A B-for-Ga substitution neighboring a Mg-for-Ga substitution in zinc blende gallium monoarsenide in F-43m, no. 216 (Cs-symmetric defect, net charge -1) was studied in r2SCAN, where its average distance between the defect B and its 4 neighbouring As atoms in a supercell of 64 lattice sites sampled at a single k-point equals 2.169 angstrom, its average distance between the defect Mg and its 4 neighbouring As atoms in a supercell of 64 lattice sites sampled at a single k-point equals 2.545 angstrom and its net spin magnetic moment equals 0 μB.